Simulation summary

crystal  system  functional  remark  result
*SiH₂I₂ → *SiH₂I + *I on C54-TiSi₂(111) (Si-terminated)  -  harmonic transition-state theory on rev-vdW-DF2  this method missed its lab check on barriers; a pose with a barely broken bond is lower; it probably has a faster way to split  log10 of the forward rate constant in s⁻¹ (200 °C) 9.0; log10 of the forward rate constant in s⁻¹ (300 °C) 9.6; log10 of the forward rate constant in s⁻¹ (400 °C) 10.1
surface reaction CH₃N(CH)CH₂_ads → CH₃N(C)CH₂_ads + H_ads on single-crystal Mo(110)  -  harmonic transition-state theory on optB88-vdW//rev-vdW-DF2  the same calculation in rev-vdW-DF2 missed its lab check on barriers  log10 of the forward rate constant in s⁻¹ (200 °C) 8.1; log10 of the forward rate constant in s⁻¹ (300 °C) 9.0; log10 of the forward rate constant in s⁻¹ (400 °C) 9.6; log10 of the backward rate constant in s⁻¹ (300 °C, per site at unit coverages) 5.4
*AlH(CH₃)₂ + *TaCl₅ → *AlH(CH₃)₂Cl + *TaCl₄ on Al-terminated Al₃Ta(110)  -  harmonic transition-state theory on optB88-vdW//rev-vdW-DF2  the same calculation in rev-vdW-DF2 missed its lab check on barriers  log10 of the forward rate constant in s⁻¹ (200 °C, per site at unit coverages) 7.4; log10 of the forward rate constant in s⁻¹ (300 °C, per site at unit coverages) 8.2; log10 of the forward rate constant in s⁻¹ (400 °C, per site at unit coverages) 8.8
the reaction Ru(OH)* → RuO* + H* on Al-terminated RuAl(100)  -  harmonic transition-state theory on RPBE//rev-vdW-DF2  -  log10 of the forward rate constant in s⁻¹ (200 °C) -1.4; log10 of the forward rate constant in s⁻¹ (300 °C) 0.8; log10 of the forward rate constant in s⁻¹ (400 °C) 2.4; log10 of the backward rate constant in s⁻¹ (300 °C, per site at unit coverages) 4.2
surface reaction AlHF₂_ads → AlF₂_ads + H_ads on single-crystal Ru(0001)  -  harmonic transition-state theory on optB88-vdW//rev-vdW-DF2  the same calculation in rev-vdW-DF2 missed its lab check on barriers  log10 of the forward rate constant in s⁻¹ (200 °C) 13.0; log10 of the forward rate constant in s⁻¹ (300 °C) 13.1; log10 of the forward rate constant in s⁻¹ (400 °C) 13.1; log10 of the backward rate constant in s⁻¹ (300 °C, per site at unit coverages) 13.0; log10 of the reaction probability per collision from the gas (300 °C) 0.0
reaction Si2Cl6* → 2 SiCl3* on Ni/Si-terminated NiSi(111) precovered with 2.6 Si per nm²  1.16 nm² cell  harmonic transition-state theory on optB88-vdW//rev-vdW-DF2  the same calculation in rev-vdW-DF2 missed its lab check on clean surfaces' barriers; only an estimate, as no saddle converged; may be too fast, as any rise to the separated fragments isn't counted  log10 of the forward rate constant in s⁻¹ (200 °C) 1.3; log10 of the forward rate constant in s⁻¹ (300 °C) 3.4; log10 of the forward rate constant in s⁻¹ (400 °C) 4.9; log10 of the reaction probability per collision from the gas (300 °C) -7.8
CCCCC(ads) → CCC(ads) + C2(ads) on mixed-terminated (Al/Ir) IrAl(110)  -  harmonic transition-state theory on r2SCAN+rVV10//rev-vdW-DF2  the same calculation in rev-vdW-DF2 missed its lab check on barriers  log10 of the forward rate constant in s⁻¹ (200 °C) -0.3; log10 of the forward rate constant in s⁻¹ (300 °C) 1.9; log10 of the forward rate constant in s⁻¹ (400 °C) 3.4; log10 of the backward rate constant in s⁻¹ (300 °C, per site at unit coverages) 0.1
the reaction CH3CC(O)CCHCHC* → CH2CC(O)CCHCHC* + H* on Ir(111)  -  harmonic transition-state theory on r2SCAN+rVV10//rev-vdW-DF2  the same calculation in rev-vdW-DF2 missed its lab check on barriers  log10 of the forward rate constant in s⁻¹ (200 °C) 10.0; log10 of the forward rate constant in s⁻¹ (300 °C) 10.6; log10 of the forward rate constant in s⁻¹ (400 °C) 11.0; log10 of the backward rate constant in s⁻¹ (300 °C, per site at unit coverages) 7.6